Simulation summary

DFT-HSE06 predicts that Ca$_3$Nb$_4$O$_{12}$Ta$_2$ (space group Pmc2$_1$) has a thermal-conductivity-weighted median phonon mean free path at room temperature from HSE06 BTE calculations of 6.7 nm and a four-phonon scattering rate normalized to the total rate for heat-carrying phonons at room temperature (BTE at the HSE06 level) of 12.0 %.